DFT results

## hexagonal manganese telluride, under uniaxial strain of +0.5% in the [1-100] direction
PBE results
mean Fermi velocity: 2.848 10⁵ m/s
largest spin moment on one atom: 3.862 μB
energy relative to the unstrained cell: 0.000 meV/atom
uniaxial stress, positive in tension: 0.283 GPa
experiment: unstrained MnTe (NiAs type, P63/mmc): ordered moment = 5 μB (for Mn)

## hcp iridium, +2% biaxial strain parallel to (0001), zero out-of-plane strain
AM05+SOC results
remark: doubtful
mean Fermi velocity: 4.411 10⁵ m/s

## TiTaRu2 [Fm-3m]
PBE results
mean Fermi velocity: 3.350 10⁵ m/s
Drude plasma energy (mean over directions): 4.885 eV
resistivity times mean free path, ρλ (mean over directions): 9.634 10⁻¹⁶ Ω m²

## Sb [Pm-3m]
PBE+D3(BJ) results
mean Fermi velocity: 16.18 10⁵ m/s

## SiSn [R-3m]
PBE results
remark: doubtful
mean Fermi velocity: 4.707 10⁵ m/s

## silver indium oxide AgInO [P4/mmm], external pressure of 2.5 GPa
PBE results
mean Fermi velocity: 4.778 10⁵ m/s

## Re2CoGa intermetallic [Fm-3m]
r2SCAN results
remark: doubtful
mean Fermi velocity: 2.904 10⁵ m/s

## PbHgSeTe [R3m]
AM05 results
mean Fermi velocity: 5.161 10⁵ m/s

## Cu3Au-type TiPt3
LDA results
mean Fermi velocity: 2.735 10⁵ m/s

## B2 CoAl [Pm-3m], at 6 GPa
r2SCAN results
remark: doubtful
mean Fermi velocity: 3.045 10⁵ m/s

## MgEu intermetallic [Pm-3m]
r2SCAN results
mean Fermi velocity: 2.655 10⁵ m/s
largest spin moment on one atom: 6.561 μB

## Ag2CdMg intermetallic [Pmm2], in the Ag2CdTl lattice
LDA results
remark: doubtful
mean Fermi velocity: 9.725 10⁵ m/s

## NiCu intermetallic [P-6m2]
LDA results
mean Fermi velocity: 3.687 10⁵ m/s
energy relative to the CuPt type structure: 16.92 meV/atom

## NaPb intermetallic [P4/mmm]
rSCAN results
remark: doubtful
mean Fermi velocity: 11.20 10⁵ m/s

## Ga2AsSb [Pmm2], in the Al2AsSb lattice
PBEsol results
remark: doubtful
mean Fermi velocity: 9.685 10⁵ m/s

## PtTe2 [P-3m1]
rev-vdW-DF2 results
remark: doubtful
mean Fermi velocity: 5.069 10⁵ m/s

## BaAu2 intermetallic [P6/mmm]
LDA results
mean Fermi velocity: 6.497 10⁵ m/s

## LiIr intermetallic [P-6m2]
PBEsol results
mean Fermi velocity: 4.380 10⁵ m/s
Drude plasma energy (mean over directions): 7.106 eV
Drude plasma energy (in the basal plane): 8.695 eV
Drude plasma energy (along c): 0.515 eV
resistivity times mean free path, ρλ (mean over directions): 7.928 10⁻¹⁶ Ω m²
resistivity times mean free path, ρλ (in the basal plane): 5.301 10⁻¹⁶ Ω m²

## Ga2NSb [P-4m2]
optB88-vdW results
mean Fermi velocity: 5.916 10⁵ m/s

## AgAuCuBi intermetallic [P3m1]
AM05 results
remark: doubtful
mean Fermi velocity: 8.885 10⁵ m/s

## hafnium nitride (HfN) [P6_3/mmc], (0001) biaxial strain, ε = -1%
r2SCAN results
remark: doubtful
mean Fermi velocity: 5.010 10⁵ m/s

## SnAl2 intermetallic [P-3m1], in the GaAl2 lattice
PBE results
remark: doubtful
mean Fermi velocity: 13.36 10⁵ m/s

## cadmium germanium phosphide (CdGeP2) [R3m], +3% biaxial strain parallel to (0001), zero out-of-plane strain
LDA results
remark: doubtful
mean Fermi velocity: 3.526 10⁵ m/s

## NaSn3 intermetallic [Pm-3m], under uniaxial strain of +2.4% in the [001] direction
LDA results
remark: doubtful
mean Fermi velocity: 7.252 10⁵ m/s
energy relative to the unstrained cell: 1.440 meV/atom